Task: estimate the r²SCAN result for cubic Cr2Co (Fd-3m) (biaxial ε_∥ = -1%, (111) plane).
Answer: lowest ω_opt(Γ) (< 0 if imaginary) 139.3 1/cm

Q: What does r²SCAN give for cubic NbCoSi (F-43m)?
A: The formation energy is -0.64 eV atom⁻¹.

Q: What does HSE06 give for monoclinic Sn2Ge2SSe3 (Pm)?
A: The theoretical E_g is 1.10 eV.

Q: What does LDA give for S (Cmme) (at 2 GPa)?
A: The lowest ω_opt(Γ) (< 0 if imaginary) is 96.58 1/cm.

Q: What does r2SCAN+rVV10 give for cubic IrRu3 (Pm-3m)?
A: The theoretical E_g is 0.00 eV.

Task: estimate the r²SCAN result for cubic KAg3SnSe4 (P-43m).
Answer: ρ 4.571 g/cm^3, average distance from each atom to its closest neighbor 2.685 Å, a 6.617 Å and mean Sn-site bond distance (CN = 4) 2.530 Å

Q: What does OFR2 give for tetragonal TiAu2Zn (P4/mmm)?
A: The formation energy is -0.34 eV atom⁻¹.

Q: What does r²SCAN give for tetragonal MoNi2Si2 (P4/mbm)?
A: The formation energy is -0.43 eV atom⁻¹.

Q: What does r²SCAN give for orthorhombic B3NP2 (Imm2) (under uniaxial strain of +1.2% in the [001] direction)?
A: The strain energy is 1.668 meV per atom and the tension-positive uniaxial stress is 4.863 GPa.

Task: estimate the HSE06 result for hexagonal Na3Sr3AsSb2 (P-62m) (pressurized to 3 GPa) (remark: without LO-TO splitting).
Answer: maximum zone-center phonon frequency (no LO-TO splitting) 223 1/cm

Q: What does PBEsol give for trigonal LaTiTaO6 (P-31c) (biaxial ε_∥ = +1%, (0001) plane)?
A: The cell volume per atom is 13.4 Å³/atom.

Q: What does MACE-MPA-0 (machine-learned potential) give for CdSc2InN (P4/mmm)?
A: The polycrystalline shear modulus in the Voigt-Reuss-Hill approximation is 51.69 GPa, the E_VRH is 129.2 GPa, the elastic stiffness coefficient c11 is 172.6 GPa, the elastic stiffness coefficient c12 is 73.31 GPa, the elastic stiffness coefficient c13 is 52.24 GPa and the elastic stiffness coefficient c33 is 106.4 GPa.

Q: What does PBEsol give for Mo3SnS7Te (P3m1) (+1% uniaxial strain along [1-100], other dimensions held)?
A: The N(E) within ~0.4 eV of E_F is 0.104 states/eV per atom.

Q: What does PBEsol give for rhombohedral InGa3N2As2 (R3m) (remark: without LO-TO splitting)?
A: The maximum zone-center phonon frequency (no LO-TO splitting) is 554 1/cm.

Task: estimate the PBEsol result for tetragonal Sr2IrAgC (P4/mmm).
Answer: in-plane ρλ product 58.14 10⁻¹⁶ Ω m², ρ × λ parallel to the c axis 8.011 10⁻¹⁶ Ω m², Hill-averaged Poisson ratio 0.282, polycrystalline longitudinal sound velocity 4.089 km/s, polycrystalline transverse sound velocity 2.254 km/s and Debye temperature (elastic) 264.2 K

Q: What does r²SCAN give for AgCu2PSe4 (I-42m)?
A: The formation energy is -0.19 eV atom⁻¹.